Relaxed structures from a DFT study of interstitial C in Ga3AlP4 (P-43m)

They can include metastable forms and reference structures, such as a clean host or a free molecule. Learned potentials proposed many of the starting structures, and made any amorphous part.

A periodic cell (Al6CGa18P24, charge -2), relaxed in r2SCAN with forces of up to 0.36 eV/Å left:
49
Lattice="-5.4595 -5.4595 5.4595 -5.4595 5.4595 5.4595 -5.4595 0 -10.9189" pbc="T T T"
P -6.935 1.359 -6.938
Al -5.536 -0.12 -5.732
Ga -8.214 -2.745 -5.514
Ga -8.209 2.731 -5.497
P -9.615 -4.109 -4.17
P -6.779 -1.428 -4.191
P -9.458 1.208 -4.151
P -4.18 1.308 -4.222
P -11.406 4.292 -3.157
Ga -10.947 -2.752 -2.771
Ga -8.12 -0.112 -2.787
Ga -2.808 0.036 -2.776
Ga -5.459 2.672 -2.769
Ga -10.647 2.338 -2.516
P -9.553 -1.4 -1.403
P -4.129 -1.38 -1.415
P -6.815 1.311 -1.4
P -12.298 1.211 -1.3
P -9.37 3.957 -1.259
Ga -8.202 -2.754 -0.015
Al -10.903 -0.087 0.031
Al -5.474 -0.014 -0.039
Al -0.275 -0.079 0.123
Ga -8.042 2.684 0.091
C -1.802 -0.978 1.025
P -4.244 1.471 1.311
P -12.295 -1.419 1.372
P -6.837 -1.36 1.351
P -9.516 1.325 1.361
P -6.792 4.151 1.417
Ga -2.835 -0.004 2.453
Ga -5.487 -2.751 2.702
Ga -13.724 -0.054 2.683
Ga -10.912 2.691 2.683
Ga -8.171 0.017 2.771
Ga -5.499 2.778 2.791
P -6.88 -4.073 4.047
P -4.083 -1.366 3.995
P -9.584 -1.365 4.062
P -12.303 1.349 4.053
P -6.849 1.424 4.169
P -4.201 4.126 4.189
Ga -8.233 -2.724 5.426
Al -10.908 0.033 5.447
Al -5.457 -0.042 5.412
Ga -8.144 2.968 5.566
P -6.862 -1.364 6.8
P -9.521 1.4 6.806
Ga -8.258 -0.047 8.21

A periodic cell (Al6CGa18P24, charge +2), relaxed in r2SCAN with forces of up to 0.42 eV/Å left:
49
Lattice="-5.4595 -5.4595 5.4595 -5.4595 5.4595 5.4595 -5.4595 0 -10.9189" pbc="T T T"
Ga -8.041 0.03 -8.313
P -9.334 -1.588 -7.031
P -6.809 1.359 -6.859
Al -5.471 -0.024 -5.484
Ga -8.192 2.708 -5.498
Ga -8.023 -2.829 -5.435
P -9.551 1.27 -4.217
P -12.162 4.098 -4.16
P -9.515 -4.093 -4.136
P -6.824 -1.355 -4.091
P -4.185 1.355 -4.06
Ga -10.919 -2.76 -2.805
Ga -8.216 -0.017 -2.76
Ga -10.845 2.676 -2.801
Ga -5.546 -2.75 -2.7
Ga -13.469 -0.079 -2.707
Ga -2.902 -0.104 -2.724
Ga -5.54 2.75 -2.687
P -9.627 -1.374 -1.441
P -12.176 1.33 -1.396
P -6.876 1.343 -1.356
P -9.556 4.069 -1.392
P -6.89 -4.093 -1.324
P -4.184 -1.456 -1.291
Ga -8.371 -2.778 -0.072
Al -10.906 -0.046 0.013
Al -5.526 -0.025 0.016
Ga -8.217 2.725 0.007
P -7.162 -1.234 1.245
P -12.315 -1.382 1.348
P -4.178 1.303 1.421
P -9.646 1.412 1.368
P -6.883 4.095 1.411
C -4.431 -2.759 2.712
Ga -6.36 -2.71 2.704
Ga -13.652 -0.025 2.728
Ga -5.501 2.734 2.742
Ga -8.384 0.074 2.779
P -6.837 1.299 4.066
P -7.091 -4.224 4.205
P -9.674 -1.3 4.197
Al -5.436 -0.15 5.301
Ga -8.053 2.782 5.404
Ga -8.363 -2.731 5.526
Al -11.001 0.113 5.608
P -6.816 -1.435 6.726
P -9.381 1.5 7.021
P -9.525 -1.367 9.485
Al -10.843 0.035 10.838

A periodic cell (Al6CGa18P24, charge +1, atomic moments summing to 0.5 μB), relaxed in r2SCAN with forces of up to 0.15 eV/Å left:
49
Lattice="-5.4595 -5.4595 5.4595 -5.4595 5.4595 5.4595 -5.4595 0 -10.9189" pbc="T T T"
P -6.785 -1.316 -9.543
Ga -8.16 0.004 -8.161
P -9.546 -1.328 -6.792
P -6.803 1.382 -6.817
Ga -8.19 -2.735 -5.468
Al -5.433 -0.008 -5.502
Ga -8.182 2.744 -5.467
Al -10.941 -0.011 -5.429
P -6.829 -1.332 -4.145
P -9.569 1.383 -4.123
P -9.46 -4.098 -4.013
Ga -5.413 -2.589 -2.785
Ga -8.21 0.007 -2.781
Ga -2.656 0.051 -2.774
Ga -5.464 2.611 -2.829
Ga -10.917 -2.729 -2.727
Ga -10.914 2.731 -2.749
P -12.377 1.364 -1.465
P -9.588 -1.31 -1.396
P -4.056 -1.258 -1.408
P -6.836 1.331 -1.4
P -9.528 4.072 -1.362
P -6.654 -3.842 -1.205
Al -11.016 0.001 -0.055
Ga -8.234 -2.579 0.027
Al -16.277 -0.002 0.036
Al -5.455 0.025 -0.008
Ga -8.273 2.601 -0.025
P -9.492 -4.12 1.281
P -12.276 -1.37 1.383
P -6.857 -1.259 1.389
P -9.668 1.336 1.364
P -4.075 1.334 1.384
P -6.946 3.836 1.478
Ga -8.254 0.059 2.746
Ga -5.502 -2.589 2.767
Ga -5.451 2.61 2.818
Ga -13.508 0.017 2.873
P -9.418 -1.617 3.961
P -6.703 -4.129 4.073
P -6.879 1.335 4.164
Ga -8.139 2.878 5.408
Ga -8.097 -2.862 5.459
Al -10.893 -0.814 5.468
C -10.935 1.067 5.453
P -9.733 1.618 6.632
P -6.847 -1.393 6.806
Ga -8.328 0.016 8.026
P -9.553 -1.374 9.52

A periodic cell (Al6CGa18P24, atomic moments summing to 1 μB), relaxed in r2SCAN with forces of up to 0.11 eV/Å left:
49
Lattice="-5.4595 -5.4595 5.4595 -5.4595 5.4595 5.4595 -5.4595 0 -10.9189" pbc="T T T"
P -6.881 1.313 -6.866
P -9.531 4.04 -6.842
Ga -8.173 -2.818 -5.524
Al -5.522 -0.005 -5.473
Ga -8.181 2.677 -5.461
Al -10.847 -0.051 -5.434
P -6.793 -1.501 -4.177
P -9.549 -4.146 -4.13
P -4.121 1.313 -4.074
P -12.255 4.038 -4.104
P -9.454 1.28 -4.027
Ga -10.952 -2.824 -2.764
Ga -8.149 -0.278 -2.719
Ga -13.616 -0.065 -2.747
Ga -2.733 0.007 -2.66
Ga -10.877 2.682 -2.746
P -9.606 -1.513 -1.369
P -4.02 -1.497 -1.392
C -6.846 0.343 -1.391
P -12.251 1.317 -1.422
P -9.597 4.145 -1.386
P -6.627 2.015 -1.205
Al -5.515 -0.257 -0.091
Al -10.873 -0.012 -0.073
Ga -8.194 -2.816 0.006
Ga -8.296 2.944 0.127
P -12.276 -1.321 1.283
P -9.481 1.316 1.322
P -4.166 1.275 1.25
P -6.817 -1.498 1.404
P -6.803 4.169 1.437
Ga -10.757 -2.516 2.582
Ga -2.77 -0.054 2.667
Ga -13.634 -0.011 2.71
Ga -8.061 0.012 2.71
Ga -10.877 2.649 2.688
Ga -5.425 2.691 2.684
Ga -5.442 -2.816 2.76
P -6.817 -4.127 4.14
P -4.078 -1.423 4.078
P -9.453 -1.282 4.071
P -12.26 1.327 4.078
P -6.717 1.334 4.1
Ga -8.205 -2.76 5.444
Al -5.447 5.392 5.445
Al -10.89 -0.006 5.455
Ga -8.122 2.648 5.455
P -6.813 -1.419 6.803
P -9.514 1.323 6.831

A periodic cell (Al6CGa18P24), relaxed in r2SCAN with forces of up to 0.39 eV/Å left:
49
Lattice="-5.4595 -5.4595 5.4595 -5.4595 5.4595 5.4595 -5.4595 0 -10.9189" pbc="T T T"
P -6.82 1.296 -6.879
P -9.537 -1.427 -6.835
Ga -8.162 -2.827 -5.533
Al -5.452 -0.056 -5.51
Ga -8.162 2.672 -5.51
Al -10.858 -0.053 -5.437
P -6.751 -1.519 -4.207
P -9.544 -4.148 -4.139
P -9.425 1.279 -4.072
P -4.139 1.327 -4.106
P -12.257 4.034 -4.1
Ga -10.928 -2.8 -2.784
Ga -8.051 -0.229 -2.77
Ga -13.617 -0.062 -2.757
Ga -10.851 2.668 -2.781
Ga -2.79 0.036 -2.639
P -12.238 1.329 -1.458
P -9.545 -1.477 -1.413
P -4.11 -1.437 -1.352
P -9.495 4.062 -1.409
C -6.921 0.449 -1.308
P -6.384 2.048 -1.158
Al -10.836 0.014 -0.132
Ga -8.194 -2.813 -0.004
Al -5.636 -0.229 0.016
Ga -8.221 2.877 0.181
P -12.296 -1.252 1.171
P -9.471 1.291 1.343
P -4.192 1.261 1.299
P -6.853 -1.544 1.47
P -6.83 4.183 1.486
Ga -10.867 -2.482 2.458
Ga -2.76 -0.053 2.682
Ga -13.612 -0.007 2.683
Ga -10.867 2.646 2.696
Ga -5.449 2.689 2.712
Ga -5.449 -2.843 2.794
Ga -8.104 -0.035 2.763
P -9.523 -1.34 4.08
P -12.257 1.32 4.074
P -6.764 1.336 4.121
P -4.076 4.042 4.068
P -6.839 -4.143 4.165
Ga -8.243 -2.784 5.46
Al -10.915 -0.021 5.472
Ga -8.174 2.677 5.465
Al -5.454 5.382 5.452
P -6.83 -1.423 6.795
P -9.536 1.318 6.837

A periodic cell (Al12CGa36P48, atomic moments summing to 1 μB), relaxed in r2SCAN with forces of up to 0.12 eV/Å left:
97
Lattice="5.4595 10.9189 5.4595 5.4595 5.4595 -10.9189 -5.4595 10.9189 -5.4595" pbc="T T T"
Ga 0.002 13.646 -13.642
P 1.37 15.009 -12.29
P 4.102 23.203 -12.266
Ga 2.724 13.62 -10.938
Al -0.005 16.363 -10.925
Al 5.467 16.41 -10.875
Ga 2.707 19.094 -10.94
Al 5.462 21.823 -10.91
Ga 2.971 8.076 -10.791
P 1.317 12.184 -9.666
P -1.364 15.006 -9.557
P 4.079 15.002 -9.563
P 1.348 17.735 -9.566
P 4.015 20.494 -9.609
P 4.204 9.56 -9.479
P 6.776 17.822 -9.474
Ga 2.742 5.47 -8.208
Ga 0.004 8.204 -8.199
Ga -2.758 10.912 -8.156
Ga 2.717 10.914 -8.224
Ga 0.002 13.579 -8.246
Ga 5.457 13.652 -8.195
Ga 2.676 16.327 -8.201
Ga 8.168 16.399 -8.185
Ga 5.231 19.118 -8.16
Ga 2.691 21.861 -8.212
Ga 5.523 8.176 -8.142
P 1.323 14.963 -6.854
C 5.848 20.431 -6.854
P 4.024 23.255 -6.851
P 4.106 6.823 -6.828
P 1.371 9.558 -6.836
P 6.835 9.573 -6.81
P -1.364 12.273 -6.829
P 4.077 12.288 -6.849
P 6.819 15.019 -6.828
P 3.993 17.669 -6.81
P 1.357 20.477 -6.828
P 7.506 20.684 -6.637
Ga 2.705 2.765 -5.466
Al 0.042 5.487 -5.493
Ga -2.711 8.173 -5.454
Ga 2.747 8.199 -5.471
Al 0.01 10.92 -5.467
Al 5.439 10.931 -5.473
Ga -2.716 13.641 -5.457
Ga 2.724 13.651 -5.471
Ga 8.181 13.65 -5.462
Al -0.015 16.352 -5.477
Al 5.454 16.386 -5.477
Al 5.25 21.752 -5.542
Al -5.419 10.881 -5.441
Ga 2.687 19.084 -5.444
P 1.39 6.845 -4.1
P -1.343 9.554 -4.1
P 4.094 9.569 -4.096
P -4.073 12.274 -4.087
P 1.366 12.291 -4.099
P 6.786 12.308 -4.112
P -1.366 15.009 -4.088
P 4.086 15.029 -4.108
P 9.558 15.007 -4.101
P 1.319 17.724 -4.095
P 6.834 17.764 -4.122
P 4.015 20.448 -4.047
Ga -2.473 5.613 -2.849
Ga 0.034 2.73 -2.736
Ga 2.747 5.468 -2.734
Ga 5.459 8.193 -2.738
Ga 0.092 8.269 -2.727
Ga -2.706 10.906 -2.727
Ga 2.756 10.958 -2.726
Ga 0.004 13.646 -2.725
Ga 5.444 13.674 -2.731
Ga -2.717 16.383 -2.72
Ga 2.723 16.386 -2.738
Ga -0.014 19.109 -2.722
P 1.39 4.094 -1.371
P 4.098 6.836 -1.362
P -1.233 6.915 -1.361
P -1.356 12.28 -1.359
P 1.367 15.021 -1.366
P 6.83 15.042 -1.396
P 4.105 17.745 -1.379
P 1.409 9.623 -1.334
P 4.098 12.314 -1.345
P 1.371 20.443 -1.347
Al 0.05 5.462 0.004
Ga 2.745 8.208 0.009
Al 5.463 10.928 0
Ga 2.707 13.658 0.023
P 4.173 15.008 1.305
P 1.386 6.838 1.371
P 4.096 9.581 1.376
P 6.836 12.284 1.358
P 1.377 17.729 1.379
P 4.175 12.226 4.078

A periodic cell (Al12CGa36P48, atomic moments summing to 1 μB), relaxed in r2SCAN:
97
Lattice="5.4595 10.9189 5.4595 5.4595 5.4595 -10.9189 -5.4595 10.9189 -5.4595" pbc="T T T"
P 1.366 17.761 -15.009
Ga -0.001 13.678 -13.649
Ga 2.729 16.391 -13.645
Ga 2.74 21.828 -13.637
P 1.367 15.029 -12.279
Ga 2.73 13.626 -10.953
Al 5.455 5.478 -10.909
Al 0.005 10.959 -10.914
Al 0.029 16.399 -10.888
Al 5.447 16.39 -10.906
Ga 2.735 19.093 -10.896
P 4.083 9.548 -9.553
P 4.119 14.939 -9.61
P 4.083 20.565 -9.619
P 1.369 12.297 -9.55
P -1.361 15.028 -9.55
P 1.443 17.705 -9.476
P 6.81 17.768 -9.54
Ga 5.603 19.367 -8.314
Ga 5.458 8.195 -8.18
Ga 2.733 10.922 -8.186
Ga -0.036 13.624 -8.187
Ga 5.484 13.617 -8.204
Ga 2.757 16.161 -8.158
Ga 8.186 16.398 -8.167
Ga 0.024 19.094 -8.182
Ga 2.732 21.879 -8.188
Ga -2.758 10.993 -8.121
P 4.1 6.826 -6.82
P 1.367 9.55 -6.835
P 6.83 9.549 -6.807
P -1.376 12.307 -6.777
P 4.103 12.281 -6.817
P 1.308 14.934 -6.799
P 6.879 14.952 -6.846
C 4.066 16.777 -6.839
P 9.554 17.764 -6.818
P 1.3 20.567 -6.836
P 6.913 20.6 -6.828
P 4.097 23.23 -6.822
P 4.273 18.448 -6.651
Ga 2.729 2.759 -5.461
Al 0.01 5.478 -5.463
Ga -2.724 8.215 -5.464
Ga 2.739 8.195 -5.46
Al -0.001 10.906 -5.46
Ga 8.226 13.638 -5.452
Al 5.39 16.183 -5.528
Al 0.015 16.39 -5.472
Ga 8.162 19.109 -5.467
Al 5.467 10.919 -5.45
Ga 2.716 13.614 -5.433
Ga -2.724 13.683 -5.431
Ga 2.609 19.368 -5.32
P 6.732 17.713 -4.187
P 1.369 6.843 -4.093
P 4.111 9.548 -4.087
P -1.364 9.566 -4.085
P 1.354 12.254 -4.078
P 6.824 12.304 -4.097
P -1.341 15.038 -4.084
P 9.547 15.041 -4.09
P 1.382 17.768 -4.11
P 4.075 14.95 -4.039
P 4.092 20.599 -4.006
Ga -2.659 5.536 -2.756
Ga 8.157 16.422 -2.762
Ga 5.454 19.109 -2.755
Ga -0.005 2.755 -2.724
Ga 2.733 5.473 -2.73
Ga 0.028 8.224 -2.723
Ga 2.742 10.91 -2.719
Ga 5.468 13.637 -2.693
Ga 0.007 13.651 -2.725
Ga 2.754 16.399 -2.733
Ga -0.001 19.126 -2.742
P 1.374 4.106 -1.365
P -1.317 6.849 -1.372
P 4.101 6.834 -1.36
P -1.361 12.293 -1.36
P 4.074 12.3 -1.351
P 1.371 15.038 -1.379
P 6.829 15.041 -1.373
P -1.35 17.758 -1.386
P 4.103 17.764 -1.364
P 1.348 20.49 -1.358
P 1.376 9.578 -1.342
Al 0 5.446 0
Ga 2.733 8.192 0.007
Al 5.422 10.972 0.025
Ga 2.719 13.667 -0.002
Al 0.025 16.43 -0.036
P 4.101 15.031 1.348
P 1.381 6.795 1.355
P 4.082 9.578 1.37
P 6.818 12.322 1.373
P 1.374 17.781 1.359

A periodic cell (Al6CGa18P24, charge -1, atomic moments summing to 0.5 μB), relaxed in r2SCAN with forces of up to 0.25 eV/Å left:
49
Lattice="-5.4595 -5.4595 5.4595 -5.4595 5.4595 5.4595 -5.4595 0 -10.9189" pbc="T T T"
P -6.79 1.326 -6.889
Ga -8.134 -2.681 -5.524
Al -5.405 -0.003 -5.491
Ga -8.145 2.686 -5.494
Al -10.925 0.006 -5.436
Al -10.747 5.39 -5.317
P -6.781 -1.36 -4.158
P -9.434 -4.015 -4.105
P -12.275 -1.367 -4.091
P -9.459 1.291 -4.112
C -11.284 4.105 -3.965
Ga -10.875 -2.733 -2.764
Ga -10.724 2.731 -2.75
Ga -13.622 -0.003 -2.731
Ga -8.132 -0.048 -2.743
Ga -2.729 0.015 -2.657
P -14.953 -1.371 -1.373
P -9.529 -1.371 -1.368
P -4.193 -1.382 -1.427
P -12.231 1.411 -1.435
P -6.813 1.37 -1.376
P -9.449 4.077 -1.306
Ga -8.17 -2.74 0
Al -10.911 0.018 -0.039
Al -5.466 0.013 -0.001
Ga -8.148 2.707 0.047
P -1.987 -1.028 0.931
P -12.262 -1.366 1.329
P -9.532 -4.092 1.375
P -6.819 -1.358 1.358
P -9.545 1.341 1.363
P -4.211 1.466 1.388
P -6.863 4.117 1.409
Ga -10.907 -2.72 2.712
Ga -13.626 -0.007 2.724
Ga -8.182 -0.011 2.744
Ga -2.904 0.076 2.746
Ga -10.95 2.713 2.667
Ga -5.516 -2.742 2.759
Ga -5.518 2.807 2.785
P -9.543 -1.381 4.107
P -4.137 -1.361 4.104
P -12.258 1.355 4.089
P -6.856 1.379 4.134
P -6.756 -4.141 4.181
Ga -8.425 2.614 5.417
Ga -8.177 -2.761 5.479
Al -10.944 -0.045 5.475
P -9.638 1.285 6.875

A periodic cell (Al6CGa18P24, charge -1, atomic moments summing to 0.5 μB), relaxed in r2SCAN with forces of up to 0.34 eV/Å left:
49
Lattice="-5.4595 -5.4595 5.4595 -5.4595 5.4595 5.4595 -5.4595 0 -10.9189" pbc="T T T"
Ga -7.919 -0.007 -8.264
C -6.454 1.006 -7.22
P -9.453 -1.318 -6.883
P -7.627 1.144 -5.914
Al -5.47 0.022 -5.7
Ga -8.186 -2.699 -5.442
Al -10.825 -0.007 -5.446
Ga -8.441 3.074 -5.183
P -4.122 1.351 -4.191
P -9.527 -4.091 -4.126
P -12.223 -1.408 -4.089
P -6.755 -1.346 -4.145
P -9.662 1.412 -3.945
Ga -13.587 -0.003 -2.769
Ga -8.183 -0.029 -2.757
Ga -2.731 0.001 -2.799
Ga -5.452 2.69 -2.761
Ga -10.989 -2.937 -2.68
Ga -10.979 2.735 -2.635
P -9.587 -1.42 -1.395
P -4.052 -1.385 -1.399
P -6.783 1.32 -1.366
P -9.479 4.05 -1.375
P -6.802 -4.067 -1.344
P -12.318 1.358 -1.318
Ga -8.176 -2.702 -0.004
Al -10.887 -0.001 -0.027
Al -5.379 -0.012 0.003
Ga -8.135 2.693 -0.009
P -6.774 -1.371 1.348
P -6.776 4.068 1.349
P -12.237 -1.266 1.439
P -9.515 1.344 1.355
P -3.989 1.348 1.38
Ga -5.393 -2.719 2.725
Ga -8.144 -0.026 2.71
Ga -10.91 2.721 2.698
Ga -5.405 2.692 2.725
Ga -13.636 0.055 2.757
P -6.834 -4.066 4.047
P -9.547 -1.373 4.062
P -6.768 1.317 4.079
Al -5.463 -5.41 5.417
Ga -8.169 -2.701 5.44
Al -10.894 -0.004 5.442
Ga -8.151 2.686 5.398
P -6.748 4.015 6.723
P -9.512 1.355 6.796
P -9.587 -1.277 9.504

A periodic cell (Al6CGa18P24, charge -2), relaxed in r2SCAN with forces of up to 0.27 eV/Å left:
49
Lattice="-5.4595 -5.4595 5.4595 -5.4595 5.4595 5.4595 -5.4595 0 -10.9189" pbc="T T T"
Al -5.621 -0.068 -10.619
C -6.535 -0.966 -9.079
Ga -7.929 0.027 -8.032
P -9.523 -1.318 -6.833
P -9.643 4.142 -6.655
P -6.761 1.514 -6.646
Ga -8.247 -2.71 -5.452
Al -10.896 0.005 -5.416
Al -5.42 0.053 -5.381
Ga -8.227 2.789 -5.347
P -6.909 -1.302 -4.137
P -9.565 -4.049 -4.042
P -12.293 -1.328 -4.03
P -9.632 1.455 -4.003
Ga -5.592 -2.75 -2.854
Ga -10.899 -2.678 -2.673
Ga -8.192 0.079 -2.673
Ga -5.464 2.736 -2.687
Ga -11.063 2.989 -2.733
Ga -13.709 -0.014 -2.632
Ga -2.693 -0.027 -2.618
P -4.228 -1.477 -1.54
P -6.836 -4.098 -1.352
P -12.315 1.425 -1.365
P -9.536 -1.322 -1.32
P -6.733 1.333 -1.272
P -9.547 4.103 -1.281
Ga -8.172 -2.728 0.016
Al -10.963 0.025 -0.008
Ga -8.172 2.699 0.033
Al -5.199 -0.086 0.094
P -2.333 -1.131 0.513
P -6.773 -1.376 1.329
P -9.504 -4.072 1.441
P -12.296 -1.314 1.436
P -9.579 1.336 1.354
P -6.843 4.067 1.42
P -3.998 1.392 1.513
Ga -8.181 -0.071 2.68
Ga -5.469 -2.702 2.768
Ga -13.693 0.031 2.789
Ga -5.43 2.763 2.798
P -6.802 1.247 4.029
P -9.545 -1.365 4.127
P -6.77 -4.083 4.18
Ga -8.439 2.379 5.209
Ga -8.172 -2.725 5.512
Al -10.969 -0.052 5.489
P -9.648 1.26 6.876

A periodic cell (Al6CGa18P24, charge +2), relaxed in r2SCAN with forces of up to 0.19 eV/Å left:
49
Lattice="-5.4595 -5.4595 5.4595 -5.4595 5.4595 5.4595 -5.4595 0 -10.9189" pbc="T T T"
P -6.807 -1.352 -9.556
P -6.766 1.379 -6.912
Ga -8.204 2.659 -5.565
Ga -8.115 -2.512 -5.526
Al -5.384 0.103 -5.501
Al -10.805 -5.424 -5.336
P -6.798 -1.195 -4.124
P -9.569 1.387 -4.121
P -9.378 -3.833 -3.903
Ga -5.39 -2.496 -2.805
Ga -11.025 2.642 -2.753
C -8.191 -4.367 -2.728
Ga -10.985 -2.495 -2.659
Ga -2.622 0.034 -2.685
Ga -8.189 0.103 -2.729
Ga -5.353 2.642 -2.711
P -7.003 -3.833 -1.555
P -12.411 1.368 -1.353
P -15.017 -1.333 -1.349
P -4.063 -1.27 -1.338
P -9.581 -1.193 -1.334
P -6.803 1.384 -1.34
P -9.69 3.866 -1.24
Al -10.992 0.106 0.038
Al -5.436 0.058 0.039
Ga -8.259 -2.51 0.063
Ga -8.169 2.655 0.102
P -12.147 -1.586 1.239
P -9.425 -4.092 1.348
P -6.82 4.127 1.345
P -6.81 -1.289 1.404
P -9.607 1.379 1.45
P -4.072 1.421 1.384
Ga -5.459 -2.706 2.727
Ga -13.653 -0.839 2.728
Ga -2.704 0.025 2.684
Ga -5.459 2.774 2.728
Ga -8.211 0.027 2.777
P -9.57 -1.352 4.095
P -4.107 -1.292 4.056
P -6.841 1.42 4.075
P -6.734 -4.053 4.183
Al -11.032 0.037 5.335
Al -5.478 0.059 5.421
Ga -8.19 2.765 5.439
Ga -8.185 -2.694 5.475
P -9.641 1.407 6.733
P -6.853 -1.269 6.796
Ga -8.297 0.034 8.14

A periodic cell (Al6CGa18P24, charge +1, atomic moments summing to 0.5 μB), relaxed in r2SCAN with forces of up to 0.14 eV/Å left:
49
Lattice="-5.4595 -5.4595 5.4595 -5.4595 5.4595 5.4595 -5.4595 0 -10.9189" pbc="T T T"
P -6.793 1.316 -6.911
P -9.607 -1.395 -6.769
Ga -8.054 -2.688 -5.542
Al -5.443 -0.004 -5.519
Ga -8.042 2.679 -5.455
P -9.289 -4.271 -4.292
P -6.783 -1.342 -4.121
P -9.512 1.377 -4.146
Ga -10.864 -2.887 -2.908
Ga -13.53 0.035 -2.761
Ga -8.177 -0.006 -2.758
Ga -2.874 -0.013 -2.788
Ga -10.833 2.769 -2.787
Ga -5.44 2.713 -2.715
P -9.548 -1.443 -1.479
P -12.168 1.389 -1.422
P -6.835 1.366 -1.369
P -9.501 4.114 -1.396
P -6.813 -4.069 -1.346
P -4.164 -1.35 -1.331
P -14.793 -1.198 -1.182
Al -10.863 -0.041 -0.064
Ga -8.198 -2.714 -0.016
C -15.32 0.001 0
Al -0.819 -0.001 -0.002
Ga -8.187 2.718 0.007
Al -5.508 0.047 0.058
P -9.603 -4.075 1.307
P -12.188 -1.389 1.349
P -9.554 1.352 1.347
P -6.852 -1.358 1.388
P -6.874 4.107 1.414
P -1.615 -1.493 1.486
P -4.189 1.465 1.476
Ga -13.507 -0.05 2.749
Ga -8.202 0.02 2.748
Ga -10.926 2.722 2.716
Ga -5.497 -2.738 2.762
Ga -2.868 0.018 2.795
Ga -5.501 2.889 2.916
P -7.115 -3.962 4.001
P -9.629 -1.303 4.108
P -6.865 1.393 4.152
Ga -8.34 -2.636 5.51
Al -10.99 0.003 5.501
Al -5.481 0.013 5.477
Ga -8.351 2.649 5.478
P -6.809 -1.404 6.801
P -9.626 1.296 6.898

A periodic cell (Al12CGa36P48, charge +2), relaxed in r2SCAN:
97
Lattice="5.4595 10.9189 5.4595 5.4595 5.4595 -10.9189 -5.4595 10.9189 -5.4595" pbc="T T T"
Ga 0.009 13.649 -13.651
Ga 2.719 10.932 -13.643
P 1.374 15.019 -12.311
P 4.071 23.218 -12.253
Al -0.037 10.969 -10.917
Ga 2.75 13.639 -10.941
Al 0.011 16.372 -10.931
Ga 2.706 19.1 -10.939
Al 5.445 21.838 -10.918
P 4.089 9.525 -9.597
P 1.386 12.284 -9.572
P -1.345 15.001 -9.559
P 4.077 15.012 -9.564
P 1.358 17.74 -9.563
P 6.739 17.773 -9.592
P 4.053 20.486 -9.575
Ga 5.447 8.055 -8.337
Ga 8.047 16.365 -8.268
Ga -0.002 8.192 -8.179
Ga 2.745 10.902 -8.202
Ga 8.18 10.92 -8.194
Ga -2.586 11.023 -8.232
Ga 5.428 13.628 -8.21
Ga 0.09 13.701 -8.21
Ga 2.731 16.39 -8.193
Ga 0 19.099 -8.189
Ga 5.397 19.126 -8.195
Ga 2.699 21.837 -8.198
P 9.308 17.884 -6.964
P 4.1 6.778 -6.866
P 6.803 9.463 -6.929
P 6.736 20.536 -6.851
P 1.392 9.531 -6.838
P -1.234 12.3 -6.834
P 4.087 12.266 -6.835
P 6.763 15.005 -6.834
P 1.389 15.056 -6.787
P 4.066 17.76 -6.812
P 1.35 20.475 -6.82
P 4.063 23.221 -6.838
Ga 2.722 2.738 -5.454
Ga 2.753 8.158 -5.478
Al 5.421 10.826 -5.524
C -4.416 10.921 -5.46
Ga 2.741 13.644 -5.461
Ga 8.038 13.552 -5.475
Ga -2.559 13.712 -5.546
Al 5.415 16.377 -5.461
Al 10.068 16.384 -5.473
Ga 8.052 19.2 -5.458
Ga -2.567 8.127 -5.358
Al 0.086 10.905 -5.45
Al 0.031 16.435 -5.41
Ga 2.699 19.119 -5.446
P -3.875 12.089 -4.279
P 1.404 6.779 -4.103
P -1.231 9.517 -4.059
P 4.083 9.519 -4.101
P 6.723 12.2 -4.111
P 1.396 12.285 -4.08
P -1.328 15.034 -4.067
P 4.072 15.02 -4.085
P 6.781 17.745 -4.103
P 4.098 20.467 -4.098
P 9.303 14.877 -3.984
P 1.343 17.841 -3.989
Ga 0.017 2.742 -2.736
Ga 2.773 5.447 -2.721
Ga 0.102 8.134 -2.689
Ga -2.574 10.824 -2.68
Ga 2.747 10.902 -2.724
Ga 0.033 13.644 -2.723
Ga 5.411 13.618 -2.736
Ga 2.712 16.387 -2.718
Ga 8.06 16.38 -2.655
Ga -0.024 19.239 -2.584
P 1.388 4.071 -1.353
P -1.343 6.81 -1.374
P -1.347 12.297 -1.364
P 1.362 15.025 -1.353
P 4.119 17.72 -1.367
P 4.111 6.822 -1.342
P 1.402 9.547 -1.338
P 4.081 12.271 -1.341
P 6.75 14.976 -1.33
P 1.589 20.646 -1.154
Al 0.012 5.444 -0.003
Ga 2.755 8.178 0.032
Al -0.014 10.893 -0.015
Al 5.455 10.912 0.011
Ga 2.713 13.643 0.004
Al 5.441 16.355 0.039
P 1.359 17.763 1.344
P 1.36 6.818 1.361
P 4.085 9.587 1.407
P 6.825 12.268 1.387
P 4.065 15.007 1.385
